DFT results

r²SCAN on r²SCAN+rVV10 geometries run on amorphous Al2O3 with 7.2 F per nm², surface F atom (bonded to 2 Al; 0.1 Å above the adsorbate-free surface's top heavy atom) beside reacted MoF6 (turned into F6MoO (with O from the slab, on Al)), coverage 0.90 per nm² (remark: one small patch, and a learned potential made the glass; the surface is metastable, as it has a lower form; other products may be lower) finished: Bader charge of F (ground state) = -0.87 e, Bader charge of F (with the core hole, counting its charge) = -0.03 e
r²SCAN on r²SCAN+rVV10 geometries run on bare, unpassivated (-111) surface of the monoclinic polymorph of HfO2, F atom (in F3Si; bonded to Si; one of 2 alike) of reacted SiF4 (split into F3Si (on Hf and O) and F (on Hf)), at a coverage of 0.76/nm² (remark: other products may be lower) finished: Bader charge of F (ground state) = -0.82 e, Bader charge of F (with the core hole, counting its charge) = 0.01 e, adsorbate's gain of Bader electrons with the core hole (which overstates the charge transfer) = 0.17, range of the initial-state F 1s shifts over the like atoms (highest less lowest) = 0.13 eV
r²SCAN on r²SCAN+rVV10 geometries run on amorphous SiO2 with a surface Si-CH3 density of 4.1 nm⁻², F atom (bonded to C of the surface) of reacted F2 (split into F (on Si) and CH3F (with CH3 from the slab, with no bond to the surface)), at a coverage of 0.69/nm² (remark: one small patch, and a learned potential made the glass; other products may be lower) finished: Bader charge of F (ground state) = -0.68 e, Bader charge of F (with the core hole, counting its charge) = 0.07 e, adsorbate's gain of Bader electrons with the core hole (which overstates the charge transfer) = 0.25